Computed values

[PBEsol ΔSCF on r2SCAN geometries] hexagonal BN, V(N)-B(N), at the measured lattice, charge +1, atom: B with 2 N at 1.37 to 1.38 Å, 1.6 Å from the defect (remark: such values missed their lab check, which had only other elements): binding-energy shift of the B 1s photoemission peak from its position in the defect-free material = 1.83 eV
[r2SCAN ΔSCF] MgO, V(O)-B(Mg), charge +1, atom: B with 2 O at 1.43 Å and 3 Mg at 2.37 to 2.45 Å, part of the defect (remark: such values missed their lab check, which had only other elements): ΔEB(B 1s) relative to B_Mg (q = +1) = -2.15 eV, initial-state component of the B 1s XPS chemical shift, referenced to boron substituting for magnesium in the +1 charge state = -0.94 eV, final-state component of the B 1s CLS (vs. B_Mg with q = +1) = -1.21 eV
[HSE06 ΔSCF on r2SCAN+rVV10 geometries] fluorinated ZnO(10-10) surface of wurtzite, 11.9 F per nm², B atom (in B2H6; bonded to 3 H, and to O of the surface) of reacted B2H6 (rearranged), coverage 0.75 per nm² (remark: not checked against measurements; the surface is metastable, as it has a lower form; other products may be lower): B 1s binding energy shift relative to B bonded to 4 H and B in gas-phase B2H6 = 0.02 eV
[r2SCAN ΔSCF] GaAs, Mg(Ga)-B(Ga), charge -1, atom: B with 4 As at 2.13 to 2.18 Å, part of the defect (remark: such values missed their lab check, which had only other elements; one k-point can split like atoms by about 0.3 eV): ΔEB(B 1s) relative to B_Ga (q = 0) = -0.29 eV, initial-state component of the B 1s XPS chemical shift, referenced to boron substituting for gallium in the 0 charge state = -0.31 eV, final-state component of the B 1s CLS (vs. B_Ga with q = 0) = 0.02 eV
[r2SCAN ΔSCF on r2SCAN+rVV10 geometries] amorphous SiO2 with 2.1 OSiMe3 and 2.1 OH per nm², B atom (in BCl2; bonded to 2 Cl, and to C of the surface) of reacted BCl3 (split into CH3BCl2 (with CH3 from the slab, with no bond to the surface) and Cl (on Si)), coverage 0.69 per nm² (remark: not checked against measurements; one small patch, and a learned potential made the glass; the surface is metastable, as it has a lower form; other products may be lower): boron 1s core-electron binding energy shift (ΔCEBE) from B bonded to 3 Cl in gaseous BCl3 = -2.49 eV, B 1s initial-state shift vs. B bound to 3 Cl in BCl3(g) = -1.92 eV, final-state relaxation contribution to the B 1s chemical shift from boron bonded to 3 chlorine atoms in the free BCl3 molecule = -0.57 eV
[PBEsol ΔSCF on r2SCAN geometries] bromellite (BeO), V(O)-B(Be), charge +1, atom: B with 3 O at 1.53 Å, part of the defect (remark: such values missed their lab check, which had only other elements): ΔEB(B 1s) relative to B_Be (q = +1) = -1.70 eV
[PBEsol ΔSCF on r2SCAN geometries] cubic BAs (F-43m, No. 216), H(i)-As(B), charge -1, atom: B with 4 As at 2.05 to 2.07 Å, 5.4 Å from the defect (remark: such values missed their lab check, which had only other elements; one k-point can split like atoms by about 0.3 eV): binding-energy shift of the B 1s photoemission peak from its position in the defect-free material = -0.39 eV
[RPBE ΔSCF on r2SCAN+rVV10 geometries] TiN(111) with NH adsorbed at 100% of the lattice positions that the next N atoms would occupy, B atom (bonded to 3 Cl, and to N of the surface) of intact adsorbed BCl3, coverage 1.08 per nm² (remark: not checked against measurements; an idealized termination): work-function-corrected B 1s binding energy shift vs. B with 3 bonded Cl neighbours in BCl3 vapour (Φ of the adsorbate-free surface added) = -5.01 eV
[PBEsol ΔSCF on r2SCAN+rVV10 geometries] pristine cobalt (0001) substrate, B atom (in B2H5; bonded to 4 H and B) of the adsorbed product of the step B2H6 → H* + B2H5* (B2H6 dissociates at its B-H bond), coverage 1.19 per nm² (remark: not checked against measurements; the product may have lower forms): work-function-corrected B 1s BE shift (adsorbate-free surface Φ added) relative to B bonded to 4 H and B in gas-phase B2H6 = -3.19 eV